Computed values

Task: estimate the PET-OMAD-S+D3(BJ) (machine-learned potential) result for tetragonal AuCuSc2Te4 (space group I-42m, #121).
Answer: formation enthalpy -0.43 eV/atom